According to DFT-LDA, rhombohedral Zn₂In (R-3m) has a density of states within about 0.2 eV of the Fermi energy of 0.356 states/eV per atom and a mean magnitude of the group velocity on the Fermi surface of 12.33 10⁵ m/s. At the DFT (PBEsol) level, WTaAl2 (Cmmm) (on the lattice of TiTaAl2) shows a density of states within about 0.2 eV of the Fermi energy of 0.605 states/eV per atom and a mean magnitude of the group velocity on the Fermi surface of 5.386 10⁵ m/s.